First-principles data

| Formula | Symmetry | Case | Method | Result |
|---|---|---|---|---|
| (1 1 0) MgSc₂Hf surface | No. 123 | d_slab = 4.5 Å | MGGAC | N(E) within ~0.2 eV of E_F 0.980 states/eV per atom |
| (1 0 0) BaNiRuGe₂ surface | No. 119 | d_slab = 8.1 Å | HSE03 | N(E) within ~0.2 eV of E_F 0.390 states/eV per atom |
| Ti₂MoAl | - | (110)-oriented slab, roughly 14 Å in thickness, outermost Ti sites occupied by Ta | PBEsol | N(E) within ~0.2 eV of E_F 0.716 states/eV per atom |
| (0 0 1) Hf₂Ta₃ surface | No. 12 | d_slab = 8.7 Å | HSE06 | N(E) within ~0.2 eV of E_F 0.751 states/eV per atom |
| BaSrPtSi | - | (112̄0)-oriented slab, slab thickness of about 11 Å, indexed in the ordered cell, Ba atoms nearest the surface replaced with Ca | HISS+SOC | N(E) within ~0.2 eV of E_F 0.566 states/eV per atom |
| (1 1 0) RhCo₂Ni₂Al₅ surface | No. 123 | d_slab = 6.1 Å | r2SCAN | N(E) within ~0.2 eV of E_F 0.409 states/eV per atom; highest spin moment of any atom 1.031 Bohr magnetons |
| (0 0 1) Zr₂IrZn surface | No. 11 | d_slab = 12.2 Å | PBEsol | N(E) within ~0.2 eV of E_F 0.828 states/eV per atom |
| (1 1 0) VRhNiZn surface | No. 99 | d_slab = 7.7 Å | HSE06 | N(E) within ~0.2 eV of E_F 0.619 states/eV per atom |